DFT results

LDA on r2SCAN+rVV10 geometries run on polar o-phase (Pca21) ZrO2 (010) film with 2 layers of metal ions and vacuum on both sides, polar axis c, with 2 H2O taken up on each face per 27 Å² cell (remark: not checked against measurements; sensitive to the arrangement of H) finished: magnitude of the vacuum potential step across the slab = 0.00 eV
r2SCAN+rVV10 run on free-standing (001) slab of monoclinic (P21/c) Hf0.5Zr0.5O2 with 6 cation layers, Hf and Zr in alternate planes, with 4 H2O taken up on each face per 27 Å² cell (remark: not checked against measurements; some molecules are loosely bound and turn easily; sensitive to the arrangement of H) finished: magnitude of the vacuum potential step across the slab = 1.43 eV, ionisation energy minus that of the adsorbate-free film (taken from the bulk valence band edge, mean of both sides) = -1.63 eV
r2SCAN+rVV10 run on a free-standing (100) film of 8 cation layers cut from tetragonal (P42/nmc) HfO2, indexed on a 3.6 × 3.6 × 5.2 Å cell, with 3 HCl taken up on each face per 37 Å² cell (remark: not checked against measurements; some molecules are loosely bound and turn easily; sensitive to the arrangement of H) finished: magnitude of the vacuum potential step across the slab = 0.00 eV
PBEsol on r2SCAN+rVV10 geometries run on 6-cation-layer brookite TiO2(001) slab in vacuum, indexed on a 9.2 × 5.4 × 5.1 Å cell, with 2 HCl taken up on each face per 50 Å² cell (remark: not checked against measurements; sensitive to the arrangement of H) finished: magnitude of the vacuum potential step across the slab = 0.00 eV